Simulation summary

When Cs2SnSb in #26 is calculated with r2SCAN+rVV10, the n(Sb 5s) per atom summed over filled states is 1.7, the occupied Sb 5s band center relative to the valence band maximum is -9.03 eV, the n(Sb 5p) per atom summed over filled states is 4.1 and the occupied Sb 5p band center relative to the valence band maximum is -2.10 eV.